Simulation summary

USiSe(100) slab in I4/mmm, 5.8 Å film | PET-OMat-S (machine-learned potential) | γ_surf 1.14 J/m2
WMoC in P-3m1, (10-10) surface, 5.3 Å film | r²SCAN+SOC | γ_surf 3.05 J/m2
Ga3Al2P3Sb2(100) slab in Imm2, 8.1 Å film | r²SCAN+SOC (remark: doubtful: it includes the strain energy of another functional's geometry) | γ_surf 0.72 J/m2
V3Al in Fm-3m, (110) surface, 4.2 Å film | PET-OMAD-S (machine-learned potential) | γ_surf 2.09 J/m2
Sc6PtTe2(10-10) slab in P-62m, 6.7 Å film | HSE12 (remark: doubtful: it includes the strain energy of another functional's geometry) | γ_surf 0.79 J/m2
KGaPo2 in I4/mcm, (101) surface, 8.2 Å film | MS1 (remark: doubtful: it includes the strain energy of another functional's geometry) | γ_surf 0.25 J/m2
HfZr4Ag(110) slab in P4/mmm, 6.6 Å film | r²SCAN+rVV10 | γ_surf 1.84 J/m2
Rb2MnI6(111) slab in Fm-3m, 19.2 Å film | r²SCAN+rVV10 | γ_surf 0.16 J/m2
CaHSBr(11-20) slab in P63mc, 4.3 Å film | r²SCAN+SOC (remark: doubtful: it includes the strain energy of another functional's geometry) | γ_surf 0.28 J/m2
Ba2In2O5(001) slab in C2/m, 5.9 Å film | optB86b-vdW (remark: doubtful: it includes the strain energy of another functional's geometry) | γ_surf 1.29 J/m2
Mn2Ga2Si in P-3m1, (0001) surface, 14.9 Å film | CHGNet 0.3.0 (machine-learned potential) | γ_surf 0.51 J/m2
CsCrTe2(11-20) slab in R-3m, 8.3 Å film | HSE (remark: doubtful: it includes the strain energy of another functional's geometry) | γ_surf 0.29 J/m2
Zn2Ga2Al3(100) slab in C2/m, 5.7 Å film | HSE (remark: doubtful: it includes the strain energy of another functional's geometry) | γ_surf 0.75 J/m2
CsRb4F5(010) slab in C2/m, 4.0 Å film | GGA-PBEsol | γ_surf 0.26 J/m2
Cr2WMoN4(11-20) slab in P-6m2, 4.2 Å film | SevenNet-0 (machine-learned potential) | γ_surf 1.59 J/m2
MoNiSi(100) slab in Pnma, 11.9 Å film | SOGGA (remark: doubtful: it includes the strain energy of another functional's geometry) | γ_surf 3.39 J/m2
Ca3NiIn3Ge2(10-10) slab in P-62m, 6.3 Å film | SG4 (remark: doubtful: it includes the strain energy of another functional's geometry) | γ_surf 1.09 J/m2
Hf2Ti2N3(001) slab in C2/m, 10.1 Å film | HSE (remark: doubtful: it includes the strain energy of another functional's geometry) | γ_surf 2.13 J/m2
RhCo8(100) slab in I4/mmm, 11.2 Å film | r²SCAN | γ_surf 2.55 J/m2
ScAgGa in P-62m, (10-10) surface, 6.4 Å film | HSE (remark: doubtful: it includes the strain energy of another functional's geometry) | γ_surf 1.46 J/m2
Mg2CdS2Se(010) slab in Cmc21, 7.1 Å film | MACE-MPA-0 (machine-learned potential) | γ_surf 0.39 J/m2
RuRh5Al6 in Immm, (001) surface, 12.6 Å film | HSE (remark: doubtful: it includes the strain energy of another functional's geometry) | γ_surf 2.31 J/m2
Rb in I4/mmm, (001) surface, 5.3 Å film | MACE-MPA-0 (machine-learned potential) (remark: doubtful) | γ_surf 0.03 J/m2
Mg2C3 in C2/m, (100) surface, 14.0 Å film | r²SCAN+D3(BJ) (remark: doubtful: it includes the strain energy of another functional's geometry) | γ_surf 2.08 J/m2